PBEsol run on Th₂NiC₂ in I4/mmm, no. 139 finished: intrinsic resistivity at 300 K = 28 μΩ·cm
r2SCAN run on Tl₂Pd₃AuSe₆ in P3̄m1, no. 164 finished: intrinsic resistivity at 300 K = 531 μΩ·cm
PBEsol run on PdCuAuZn in Pmmm finished: intrinsic resistivity at 300 K = 5 μΩ·cm
PBEsol run on Zr₂SiAsPo₂ in P4̄m2, no. 115 finished: intrinsic resistivity at 300 K = 20 μΩ·cm
r2SCAN run on ScNb₂C₂P in P6₃/mmc, no. 194 finished: intrinsic resistivity at 300 K = 28 μΩ·cm
PBEsol run on ScCuBe₄ in Cmmm, no. 65 finished: intrinsic resistivity at 300 K = 12 μΩ·cm
r2SCAN run on La₃YSb₂ in P4̄m2, no. 115 finished: intrinsic resistivity at 300 K = 126 μΩ·cm
PBEsol run on ThTe in P6̄m2, no. 187 finished: intrinsic resistivity at 300 K = 39 μΩ·cm
PBEsol run on Zr₃N in P6₃22, no. 182 finished: intrinsic resistivity at 300 K = 52 μΩ·cm
r2SCAN run on Li₃Pt₃BeB in P6̄, no. 174 finished: intrinsic resistivity at 300 K = 21 μΩ·cm
r2SCAN run on LaAl₂C₂ in P3̄m1, no. 164 finished: intrinsic resistivity at 300 K = 25 μΩ·cm
r2SCAN run on ordered PdCd₀.₅Zn₀.₅ in P4/mmm, no. 123 finished: intrinsic resistivity at 300 K = 4 μΩ·cm
PBEsol run on Ti₂SiAs₃ in P4̄m2, no. 115 finished: intrinsic resistivity at 300 K = 31 μΩ·cm
r2SCAN run on PdTl in P6/mmm, no. 191 finished: intrinsic resistivity at 300 K = 18 μΩ·cm
r2SCAN run on Th₂InH₄ in I4/mcm, no. 140 finished: intrinsic resistivity at 300 K = 30 μΩ·cm
PBEsol run on LiTa₂S₄ in P3̄m1, no. 164 finished: intrinsic resistivity at 300 K = 68 μΩ·cm
PBEsol run on Sc₂IrPd in Fm3̄m, no. 225 finished: intrinsic resistivity at 300 K = 6 μΩ·cm
PBEsol run on CsAlSi in P4/nmm, no. 129 finished: intrinsic resistivity at 300 K = 62 μΩ·cm
PBEsol run on Ca2MgPt2 in Immm finished: intrinsic resistivity at 300 K = 9 μΩ·cm
r2SCAN run on L12 YPd3 in Pm-3m finished: intrinsic resistivity at 300 K = 7 μΩ·cm
r2SCAN run on ordered Zr₀.₅Ti₀.₅N in R3̄m, no. 166 finished: intrinsic resistivity at 300 K = 20 μΩ·cm
PBEsol run on SrZnSi in P6₃/mmc, no. 194 finished: intrinsic resistivity at 300 K = 57 μΩ·cm
r2SCAN run on PtSc₂N₂ in I4/mmm, no. 139 finished: intrinsic resistivity at 300 K = 10 μΩ·cm
PBEsol run on CaIr₂Ge₂ in I4/mmm, no. 139 finished: intrinsic resistivity at 300 K = 16 μΩ·cm
r2SCAN run on Li₂AgAl₅ in P4/mmm, no. 123 finished: intrinsic resistivity at 300 K = 7 μΩ·cm
r2SCAN run on TcOsAl₂ in P4/mmm, no. 123 finished: intrinsic resistivity at 300 K = 23 μΩ·cm
PBEsol run on MgAl2Si2 in P-3m1 finished: intrinsic resistivity at 300 K = 46 μΩ·cm
r2SCAN run on ordered K₂.₅Li₂.₅Sb in P3m1, no. 156 finished: intrinsic resistivity at 300 K = 12 μΩ·cm
PBEsol run on LiNi₄Sn₅ in P6̄m2, no. 187 finished: intrinsic resistivity at 300 K = 11 μΩ·cm
r2SCAN run on SrRhH₃ in Pm3̄m, no. 221 finished: intrinsic resistivity at 300 K = 3 μΩ·cm
r2SCAN run on Pt2InSb in P-6m2 finished: intrinsic resistivity at 300 K = 10 μΩ·cm
r2SCAN run on RbZr₃C₂O₂ in R3̄m, no. 166 finished: intrinsic resistivity at 300 K = 22 μΩ·cm